Computed values

Task: estimate the TASK on r²SCAN geometries result for Lu-doped ZnO (P63mc, 2.78% of Zn sites substituted, 1.2×10²¹ cm⁻³) (periodic array of neutral dopants, at the undoped r2SCAN lattice, no spin-orbit coupling) (remark: not checked against measurements).
Answer: electron Fermi energy (EF − Ec) with the donors replaced by host atoms and their electrons compensated by jellium 1.150 eV

Task: estimate the LAK on r²SCAN geometries result for InGaZnO4 (R3m) with Nb on 11.1% of the Zn sites (1.4×10²¹ cm⁻³) (crystal with Ga and Zn in separate layers, periodic array of neutral dopants, at the undoped r2SCAN lattice, no spin-orbit coupling) (remark: not checked against measurements).
Answer: electron Fermi energy (EF − Ec) with the donors replaced by host atoms and their electrons compensated by jellium 1.312 eV